1. intermetallic Ti₄FeRu₃ [Pmmm]: r²SCAN magnetization M 0.00 Bohr magnetons per atom
2. La2Pt15Ag2 [R-3m]: r²SCAN volume-normalized absorption cross section of a small nanosphere in water (400–700 nm) 14 μm²/μm³, volume-normalized absorption cross section of a small nanosphere in water (700–1350 nm) 4.3 μm²/μm³
3. Rb₄TlLa₃O₈ (rubidium thallium lanthanum oxide) [R3̄m]: r²SCAN occupation n_4p per Rb atom 5.9, centroid of the occupied Rb 4p PDOS (E_VBM = 0) -9.98 eV, occupation n_6s per Tl atom 0.9, centroid of the occupied Tl 6s PDOS (E_VBM = 0) -4.65 eV, occupation n_6p per Tl atom 0.8, centroid of the occupied Tl 6p PDOS (E_VBM = 0) -1.91 eV
4. CuMgVO₄ (copper magnesium vanadium oxide) [Cmcm]: r²SCAN abs(C_Q) for Mg 1.57 MHz, max. NQR freq. (Mg) 0.449 MHz, electric field gradient V_zz at V -0.52 ×10²¹ V/m², η of the EFG at V 0.34, abs(C_Q) for V 0.656 MHz, max. NQR freq. (V) 0.139 MHz